Formula  Symmetry  System  Method  Computed minimum direct band gap [eV]
AuBa2P(110) slab  Fm-3m  13.8 Å slab  HSE03  0.927